Simulation summary

ScVSi4(110) surface (F222), film 6.3 angstroms in thickness / GGA-PBE / surface energy per unit area 1.6 J/m^2
RhCo(11-20) surface (P-6m2), film 6.5 angstroms in thickness / GGA-PBEsol / surface energy per unit area 2.8 J/m^2
ordered In0.5Ga0.5Bi(11-20) surface (R-3m), film 4.3 angstroms in thickness / WC / surface energy per unit area 0.4 J/m^2
HfSi2C3(110) surface (Cmc21), film 5.0 angstroms in thickness / GGA-PBEsol / surface energy per unit area 2.2 J/m^2
Ti2NbN3 (Immm), (001) surface, 13.6 Å film / GGA-PBEsol / surface energy per unit area 2.8 J/m^2
tantalum monocarbide(11-20) surface (P63mc), film 6.9 angstroms in thickness / GGA-PBEsol (remark: doubtful: it includes the strain energy of another functional's geometry) / surface energy per unit area 2.5 J/m^2; vs experiment: TaC (phase not stated): mean surface energy = 1.29 J/m² (1373 K)
thortveitite-type Mg2As2O7 (C2/m), (110) surface, 5.2 Å film / r²SCAN (remark: doubtful: the cells may differ in a second way, such as a distortion that only some of them made, so their differences needn't come from the stated change) / surface energy per unit area 0.7 J/m^2
CaF2 (Fm-3m), (111) surface, 12.7 Å film / GGA-PBE / surface energy per unit area 0.4 J/m^2; vs experiment: surface energy = 0.45 J/m² (fluorite, single crystal, (111) face, cleavage)
Cu2ZrP2(0001) surface (P-3m1), film 12.2 angstroms in thickness / GGA-PBEsol / surface energy per unit area 0.8 J/m^2
β-germanium(IV) nitride(0001) surface (P63/m), film 4.6 angstroms in thickness / DFT-LDA (remark: doubtful: it includes the strain energy of another functional's geometry) / surface energy per unit area 2.4 J/m^2
zinc-blende indium(III) antimonide(110) surface (F-43m), film 14.1 angstroms in thickness / r²SCAN (remark: doubtful: it includes the strain energy of another functional's geometry) / surface energy per unit area 0.4 J/m^2
Au3In (Pmmn), (001) surface, 10.2 Å film / WC (remark: doubtful: it includes the strain energy of another functional's geometry) / surface energy per unit area 0.7 J/m^2
TaWMo2(110) surface (Fm-3m), film 4.5 angstroms in thickness / EAM (force field) / surface energy per unit area 2.3 J/m^2
B1 lithium chloride(110) surface, film 3.6 angstroms in thickness / GGA-PBEsol / surface energy per unit area 0.3 J/m^2
ordered Hf0.5Ti0.5N(110) surface (P4/mmm), film 8.8 angstroms in thickness / DFT-LDA (remark: doubtful: it includes the strain energy of another functional's geometry) / surface energy per unit area 1.8 J/m^2
Na2Li2TeSe (R3m), (11-20) surface, 7.1 Å film / GGA-PBE (remark: doubtful: it includes the strain energy of another functional's geometry) / surface energy per unit area 0.3 J/m^2